{"compound": "NpK2O2Cl4", "space_group": "No. 12", "method": "r²SCAN+U", "E_hull [meV per atom]": 0.0, "ρ_calc [g/cm3]": 3.61}
{"compound": "calcium ruthenium palladium germanide CaRuPdGe2", "space_group": "No. 119", "method": "r2SCAN", "E_f [eV atom⁻¹]": -0.66}